Formula, Case, Functional, Remark, Result
a-In-Ga-O (cation ratio In:Ga = 1:5), "Ga atom (bonded to 5 O; 2.36 Å from the defect) at interstitial H (charge +1; as a hydroxyl; nearest metals Ga at 2.4 Å, Ga at 2.5 Å, In at 2.5 Å, Ga at 2.8 Å and Ga at 2.9 Å)", r2SCAN, "not checked against measurements; a learned potential made the glass; without the cell's charged background, about 0.2 eV higher per unit of positive charge; with the core hole its sign may differ", initial-state Ga 1s core-level binding energy shift relative to the Ga average in the defect-free film 0.52 eV; initial-state ΔBE(Ga 1s) vs. the same atom without the defect 0.42 eV
a-InGaZnO₄ model prepared by cooling at 270 K/ps, "Ga atom (bonded to 4 O; 2.96 Å from the defect) at interstitial H (charge -1; as a hydroxyl; nearest metals Ga at 2.5 Å, Ga at 2.6 Å, Zn at 2.6 Å, Ga at 2.8 Å and Zn at 2.9 Å)", r2SCAN, "not checked against measurements; a learned potential made the glass; it may ionize in a larger cell; metals trap two of the electrons, and in HSE06 such forms are almost never as stable as charge +1; without the cell's charged background, about 0.2 eV higher per unit of positive charge; with the core hole its sign may differ", initial-state Ga 1s core-level binding energy shift relative to the Ga average in the defect-free film 0.05 eV; initial-state ΔBE(Ga 1s) vs. the same atom without the defect 0.04 eV
amorphous oxide with a metal composition of In:Ga:Zn = 2:1:2, "Ga atom (bonded to 5 O; to 4 O without the defect; 2.40 Å from the defect) at interstitial H (charge -1; as a hydroxyl; nearest metals Ga at 2.4 Å, Zn at 2.4 Å, Zn at 2.6 Å, Zn at 2.7 Å and Zn at 2.9 Å)", r2SCAN, "not checked against measurements; a learned potential made the glass; metals trap two of the electrons, and in HSE06 such forms are almost never as stable as charge +1; includes a lasting rearrangement of the glass; without the cell's charged background, about 0.2 eV higher per unit of positive charge; with the core hole its sign may differ", initial-state Ga 1s core-level binding energy shift relative to the Ga average in the defect-free film -0.20 eV; initial-state ΔBE(Ga 1s) vs. the same atom without the defect -0.12 eV
amorphous oxide with a metal composition of In:Ga:Zn = 2:2:1, "Ga atom (with a share of the trapped electrons; neighbours O at 1.90, 1.94 and 1.98 Å; nearest metal In at 2.64 Å; 3.4 Å from the defect) at interstitial H (charge -1; as a hydroxyl; nearest metals Zn at 2.3 Å, Ga at 2.4 Å, Ga at 2.4 Å, In at 2.8 Å and In at 2.9 Å)", r2SCAN, "not checked against measurements; a learned potential made the glass; it may ionize in a larger cell; metals trap two of the electrons, and in HSE06 such forms are almost never as stable as charge +1; without the cell's charged background, about 0.2 eV higher per unit of positive charge; with the core hole its sign may differ", initial-state Ga 1s core-level binding energy shift relative to the Ga average in the defect-free film 0.02 eV; initial-state ΔBE(Ga 1s) vs. the same atom without the defect -0.10 eV
amorphous oxide with a metal composition of In:Ga:Zn = 1:3:6, "Ga atom (bonded to 4 O; 3.21 Å from the defect) at interstitial H (charge +1; as a hydroxyl; nearest metals Ga at 2.4 Å, Zn at 2.6 Å, Zn at 2.7 Å, Zn at 2.8 Å and Ga at 3.2 Å)", r2SCAN, "not checked against measurements; a learned potential made the glass; without the cell's charged background, about 0.2 eV higher per unit of positive charge; with the core hole its sign may differ", initial-state Ga 1s core-level binding energy shift relative to the Ga average in the defect-free film -0.17 eV; initial-state ΔBE(Ga 1s) vs. the same atom without the defect -0.12 eV
amorphous oxide with a metal composition of In:Ga:Zn = 1:3:2, "Ga atom (bonded to 5 O; 3.57 Å from the defect) at interstitial H (charge -1; as H on metal; nearest metals Zn at 1.9 Å, In at 1.9 Å, Ga at 2.6 Å, In at 2.8 Å and Zn at 2.8 Å)", r2SCAN, "not checked against measurements; a learned potential made the glass; usually not the lowest form at this charge; includes a lasting rearrangement of the glass; without the cell's charged background, about 0.2 eV higher per unit of positive charge; with the core hole its sign may differ", initial-state Ga 1s core-level binding energy shift relative to the Ga average in the defect-free film -0.06 eV; initial-state ΔBE(Ga 1s) vs. the same atom without the defect 0.04 eV
a-Ga-Zn-O (cation ratio Ga:Zn = 1:1), "Ga atom (bonded to 3 O and 1 H; to 4 O without the defect; 1.49 Å from the defect) at an O vacancy holding one H (charge -1; as H on metal; the missing O was bonded to 2 Ga and 2 Zn; nearest metals Ga at 1.5 Å, Ga at 1.6 Å, Zn at 1.9 Å, Zn at 2.4 Å and Zn at 2.9 Å)", r2SCAN, "not checked against measurements; a learned potential made the glass; metals trap two of the electrons, and in HSE06 such forms are almost never as stable as charge +1; without the cell's charged background, about 0.2 eV higher per unit of positive charge; with the core hole its sign may differ", initial-state Ga 1s core-level binding energy shift relative to the Ga average in the defect-free film -0.08 eV; initial-state ΔBE(Ga 1s) vs. the same atom without the defect 0.12 eV
amorphous oxide with a metal composition of In:Ga:Zn = 1:2:1, "Ga atom (bonded to 4 O; 3.83 Å from the defect) at an O vacancy (charge +2; the missing O was bonded to 2 In and 1 Ga; nearest metals Ga at 2.0 Å, In at 2.0 Å, In at 2.9 Å, In at 3.4 Å and Ga at 3.5 Å)", r2SCAN, "not checked against measurements; a learned potential made the glass; includes a lasting rearrangement of the glass; without the cell's charged background, about 0.2 eV higher per unit of positive charge; with the core hole its sign may differ", initial-state Ga 1s core-level binding energy shift relative to the Ga average in the defect-free film 0.27 eV; initial-state ΔBE(Ga 1s) vs. the same atom without the defect 0.17 eV
amorphous oxide with a metal composition of In:Ga:Zn = 1:4:1, "Ga atom (neighbours O at 1.91, 1.94, 1.99, 2.00, 2.01 and 2.33 Å; nearest metal Ga at 2.82 Å), defect-free, melt-quenched sample 1", r2SCAN, not checked against measurements; a learned potential made the glass, initial-state Ga 1s core-level binding energy shift relative to the Ga average in the defect-free film -0.23 eV
amorphous oxide with a metal composition of In:Ga:Zn = 2:1:1, "Ga atom (bonded to 4 O and 1 H; to 4 O without the defect; 1.78 Å from the defect) at an O vacancy holding two H (charge +2; as one H on metal and a hydroxyl; the missing O was bonded to 2 Ga and 1 Zn; nearest metals Ga at 1.8 Å, Ga at 1.9 Å, Zn at 2.1 Å, Ga at 2.5 Å and Ga at 3.7 Å)", r2SCAN, "not checked against measurements; a learned potential made the glass; without the cell's charged background, about 0.2 eV higher per unit of positive charge; with the core hole its sign may differ", initial-state Ga 1s core-level binding energy shift relative to the Ga average in the defect-free film 0.64 eV; initial-state ΔBE(Ga 1s) vs. the same atom without the defect 0.35 eV
Ga₂O₃ (amorphous), "Ga atom (bonded to 5 O; 3.35 Å from the defect) at an O vacancy holding one H (charge +1; as H on metal; the missing O was bonded to 3 Ga; nearest metals Ga at 1.7 Å, Ga at 2.0 Å, Ga at 2.0 Å, Ga at 2.9 Å and Ga at 3.1 Å)", r2SCAN, "not checked against measurements; a learned potential made the glass; without the cell's charged background, about 0.2 eV higher per unit of positive charge; with the core hole its sign may differ", initial-state Ga 1s core-level binding energy shift relative to the Ga average in the defect-free film -0.17 eV; initial-state ΔBE(Ga 1s) vs. the same atom without the defect 0.01 eV
amorphous oxide with a metal composition of In:Ga:Zn = 1:1:2, "Ga atom (bonded to 4 O; 3.57 Å from the defect) at an O vacancy holding one H (charge -1; as H on metal; the missing O was bonded to 2 Ga and 1 Zn; nearest metals In at 1.8 Å, Zn at 2.1 Å, Ga at 2.7 Å, In at 3.0 Å and Ga at 3.1 Å)", r2SCAN, "not checked against measurements; a learned potential made the glass; it may ionize in a larger cell; metals trap two of the electrons, and in HSE06 such forms are almost never as stable as charge +1; without the cell's charged background, about 0.2 eV higher per unit of positive charge; with the core hole its sign may differ", initial-state Ga 1s core-level binding energy shift relative to the Ga average in the defect-free film 0.11 eV; initial-state ΔBE(Ga 1s) vs. the same atom without the defect 0.08 eV
a-Ga-Zn-O (cation ratio Ga:Zn = 5:1), "Ga atom (bonded to 4 O; 3.33 Å from the defect) at interstitial H (charge -1; as a hydroxyl; nearest metals Ga at 2.3 Å, Ga at 2.4 Å, Ga at 2.4 Å, Ga at 2.9 Å and Ga at 3.0 Å)", r2SCAN, "not checked against measurements; a learned potential made the glass; metals trap two of the electrons, and in HSE06 such forms are almost never as stable as charge +1; without the cell's charged background, about 0.2 eV higher per unit of positive charge; with the core hole its sign may differ", initial-state Ga 1s core-level binding energy shift relative to the Ga average in the defect-free film 0.00 eV; initial-state ΔBE(Ga 1s) vs. the same atom without the defect -0.14 eV